Computed values

Task: estimate the DFT-PBEsol result for HgPo [P3121].
Answer: a 4.612 Å, unit cell dimension c 10.39 Å, mass density 10.66 g/cm3, mean nearest-neighbour distance 2.832 Å and separation of the closest pair of atoms 2.832 Å
Experiment gives HgPo (halite type, Fm-3m) a density of 11.1 g/cm³.

Task: estimate the hybrid DFT (HSE06) result for Na2In2SiS6 [Cc].
Answer: a 12.05 Å, unit-cell edge length b 7.956 Å and unit cell dimension c 12.36 Å

Task: estimate the LDA (VWN) result for B19 WIr(0 0 1) (19.2 Å thick) (remark: doubtful: it includes the strain energy of another functional's geometry).
Answer: surface energy per unit area 2.98 J/m^2

Q: What does hybrid DFT (HSE06) give for orthorhombic lead hafnate [Ima2]?
A: The a is 5.506 Å, the unit-cell edge length b is 9.874 Å, the unit cell dimension c is 5.532 Å, the mass density is 9.579 g/cm3, the mean nearest-neighbour distance is 2.112 Å and the mean interatomic distance between lead and its 6 nearest neighbouring atoms is 2.556 Å.

Q: What does hybrid DFT (HSE06) give for the (100) surface of YMn2Si2 [I4/mmm] (5.8 Å film)?
A: The density of states within about 0.2 eV of the Fermi energy is 0.461 states/eV per atom, the spin polarization near E_F is 5.61 % and the maximum site-projected spin moment is 3.674 μ_B.

Q: What does DFT (LDA) give for the (110) surface of Sc2NiGa [P4/mmm] (4.5 Å film)?
A: The density of states within about 0.2 eV of the Fermi energy is 1.411 states/eV per atom.

Q: What does DFT (LDA) give for the neutral Cu interstitial in monoclinic NbWS2Se2 [Cm] (24-atom cell, chemical potentials of the pure elements) (remark: doubtful: it includes the strain energy of another functional's geometry)?
A: The formation energy is -0.21 eV.

Q: What does DFT (LDA) give for tetragonal AgBiSTe(1 0 0) [P4/nmm] (4.7 Å thick)?
A: The CBM depth below vacuum is 4.75 eV.

Q: What does r²SCAN+SOC give for tetragonal CaHf2Ir2(1 0 0) [I4/mmm] (4.4 Å thick)?
A: The E_vac − E_F is 3.29 eV.

Task: estimate the SOGGA result for TaNb5Ir2 [P-4m2].
Answer: density of states within about 0.4 eV of the Fermi energy 0.730 states/eV per atom

Q: What does LDA+U give for rhombohedral CsErS2 [R-3m]?
A: The maximum site-projected spin moment is 2.915 μ_B.

Q: What does TPSS give for orthorhombic Pb2SnS3 [Immm]?
A: The volume per atom is 26.0 Å³/atom.

Task: estimate the hybrid DFT (HSE06) result for rhombohedral SrCu3(11-20) [R-3m] (8.3 Å thick) (remark: doubtful).
Answer: E_vac − E_F 3.28 eV

Q: What does DFT (r2SCAN) give for HfZrTa4Al2C8 [P1]?
A: The mass density is 10.60 g/cm3, the mean nearest-neighbour distance is 2.201 Å, the a is 5.475 Å, the unit-cell edge length b is 6.323 Å, the unit cell dimension c is 6.329 Å and the mean interatomic distance between hafnium and its 6 nearest neighbouring atoms is 2.256 Å.

Task: estimate the DFT (LDA) result for monoclinic Mg2Ga2Al3(0 0 1) [C2/m] (13.3 Å thick) (remark: doubtful: it includes the strain energy of another functional's geometry).
Answer: surface energy per unit area 0.84 J/m^2

Q: What does HSE12s give for orthorhombic CsRb4Br5(1 0 0) [Immm] (9.8 Å thick)?
A: The E_vac − E_VBM is 6.31 eV.

Q: What does r²SCAN+SOC give for La3IrAu [Cmcm]?
A: The density of states within about 0.4 eV of the Fermi energy is 0.882 states/eV per atom.

Q: What does HSEsol+SOC give for cadmium metagermanate perovskite(1 0 0) [Pnma] (10.6 Å thick)?
A: The CBM depth below vacuum is 4.23 eV.

Task: estimate the BEEF-vdW result for trigonal AlGaGe2S6 [P312].
Answer: photon energy at which the absorption coefficient reaches 10 μm⁻¹ 2.276 eV, reflectivity at 589 nm 30.58 %, 589 nm refractive index 3.471, Im(ñ) at 589 nm 0.097, 193 nm refractive index 2.432 and Im(ñ) at 193 nm 1.920

Task: estimate the DFT (r2SCAN) result for the (100) surface of SrTaIr [P4/nmm] (9.0 Å film).
Answer: mean nearest-neighbour distance 2.787 Å, z_max − z_min of the slab's atomic positions 7.074 Å and separation of the closest pair of atoms 2.432 Å

Task: estimate the DFT (r2SCAN) result for tetragonal Cs6KNaS4 [I-42m].
Answer: computed bandgap 2.14 eV

Q: What does rev-vdW-DF2 give for orthorhombic Ba2Mg4In3Ga [C222]?
A: The density of states within about 0.4 eV of the Fermi energy is 0.604 states/eV per atom.

Q: What does HISS give for monoclinic Y4N2S2Se(0 1 0) [C2/m] (7.6 Å thick)?
A: The computed bandgap is 2.89 eV.

Task: estimate the DFT-PBEsol result for rhombohedral MgLaSc2Pd4 [R-3m].
Answer: bulk elastic modulus 84 GPa

Q: What does HSEsol give for a (110) slab of CaLaS2 (film thickness ~12 Å, {100}-oriented with respect to the parent cubic axes, Sr in place of the outermost Ca)?
A: The E_vac − E_F is 1.70 eV.

Task: estimate the r²SCAN+rVV10 result for monoclinic Ba2Nb2O7(1 1 0) [C2/m] (6.2 Å thick).
Answer: surface energy per unit area 0.59 J/m^2

Task: estimate the DFT (r2SCAN) result for a neutral Cu-on-Au antisite (12-fold site) in Au8CuSn2 [Immm] (33-atom cell).
Answer: mean radial shift ⟨Δr⟩ of the defect's first neighbours (negative if inward) -0.088 Å and max. displacement of host atoms 0.585 Å

Task: estimate the hybrid DFT (HSE06) result for a nanosheet of monoclinic CoSBr [C2/m] (1L nanosheet).
Answer: CBM depth below vacuum 4.42 eV

Q: What does hybrid DFT (HSE06) give for wolframite-type ScTaO4 [P2/c]?
A: The computed largest spacing between adjacent energy levels near the Fermi level is 5.758 eV and the computed electronic gap between occupied and empty levels is 5.758 eV.

Task: estimate the PBE0 result for monoclinic CaCr2Se4 [P2/m].
Answer: computed largest spacing between adjacent energy levels near the Fermi level 1.734 eV, computed electronic gap between occupied and empty levels 1.734 eV and maximum site-projected spin moment 3.168 μ_B

Q: What does hybrid DFT (HSE06) give for orthorhombic HfGeSi2O8(0 1 0) [Cmm2] (9.5 Å thick)?
A: The surface energy per unit area is 1.13 J/m^2.

Q: What does DFT (r2SCAN) give for hexagonal MgIrGe(10-10) [P-62m] (5.7 Å thick)?
A: The E_vac − E_F is 4.19 eV.